Formula; Space group; Case; Theory; Remark; Result
freestanding (001)-oriented tetragonal HfO2 (P42/nmc) thin film with a thickness of 8 cation layers; -; indices for (a, b, c) = (3.6, 3.6, 5.2) Å, 2 H2O(ads) per 25 Å² on each side; one-shot HSE06 on r2SCAN+rVV10 orbitals and geometries; "the same calculation in r2SCAN+rVV10 missed its lab check; it may have no barrier to the lower form; only metastable"; "surface energy per unit area (mean of both faces, relative to the crystal and free H2O at 0 K) 0.29 J m-2; adsorption energy per H2O relative to the bare film (negative if favorable) -0.830 eV"
freestanding AlN thin film with (110) surfaces and 16 cation layers derived from the Fm-3m rocksalt structure; -; unpassivated; one-shot HSE06 on r2SCAN+rVV10 orbitals and geometries; not checked against measurements; "surface energy per unit area (mean of both faces) 3.53 J m-2; energy above the bulk wurtzite phase (P63mc) 630.4 meV per cation; energy of the crystal that it was cut from relative to the bulk wurtzite (P63mc) phase 314.4 meV per cation"
freestanding Hf0.5Zr0.5O2 membrane with (111) faces and 5 cation layers, derived from the monoclinic P21/c polymorph; -; alternating Hf and Zr planes, 1 HF adsorbed per 49 Å² cell on each surface; LDA on r2SCAN+rVV10 geometries; not checked against measurements; "surface energy per unit area (mean of both faces, relative to the crystal and free HF at 0 K) 0.77 J m-2; energy measured from the monoclinic (P21/c) bulk and a reservoir of free HF at 0 K 235.9 meV per cation; adsorption energy per HF relative to the bare film (negative if favorable) -2.468 eV"
freestanding ZrO2 membrane with (001) faces and 6 cation layers, derived from the monoclinic P21/c polymorph; -; surface substitution 3 O → 2 N, coverage 1 per 27 Å² on each side; r2SCAN on r2SCAN+rVV10 geometries; not checked against measurements; "surface energy per unit area (mean of both faces, relative to the crystal and free NH3 and H2O at 0 K) 4.80 J m-2; energy with respect to the bulk monoclinic (P21/c) phase and isolated NH3 and H2O molecules at 0 K 1340.0 meV per cation; total energy change from the clean film per replacement of 3 O by 2 N, with NH3 uptake and H2O release (exothermic if negative) 5.393 eV; size of the vacuum-level shift from one face to the other 0.00 eV"
a free-standing (001) film of 6 cation layers cut from brookite (Pbca) TiO2; -; indexed on a 9.2 × 5.4 × 5.1 Å cell, with 5 HF taken up on each face per 50 Å² cell; one-shot HSE06 on r2SCAN+rVV10 orbitals and geometries; not checked against measurements; "surface energy per unit area (mean of both faces, relative to the crystal and free HF at 0 K) -1.02 J m-2; adsorption energy per HF relative to the bare film (negative if favorable) -1.222 eV"
orthorhombic Rh2Si (102); No. 62; outer planes as cut: Si/Si2/Si/Rh at depths of 0.0/0.2/0.4/0.6 Å, axes: 5.5 × 3.9 × 7.4 Å; r2SCAN+rVV10//rev-vdW-DF2; not checked against measurements; surface energy per unit area (at mid-range chemical potentials) 2.45 J m-2
unsupported 4-cation-layer slab model of the (0001) surface of α-Al2O3 (corundum, R-3c); -; indices based on a 4.8 × 4.8 × 13.0 Å unit cell, bare surfaces; r2SCAN on r2SCAN+rVV10 geometries; not checked against measurements; "surface energy per unit area (mean of both faces) 1.92 J m-2; energy relative to the bulk α (corundum, R-3c) phase 586.0 meV per cation; size of the vacuum-level shift from one face to the other 0.00 eV"
a free-standing (110) film of 4 cation layers cut from rutile (P42/mnm) GeO2; -; 2×1 cell, with 2 × (O replaced by NH) on each face per 36 Å² cell; r2SCAN on r2SCAN+rVV10 geometries; not checked against measurements; "surface energy per unit area (mean of both faces, relative to the crystal and free NH3 and H2O at 0 K) 1.32 J m-2; energy relative to the bulk rutile (P42/mnm) phase and free NH3 and H2O at 0 K 370.0 meV per cation; ΔE per O → NH substitution vs. the bare slab (NH3 in, H2O out, negative if favorable) 0.187 eV"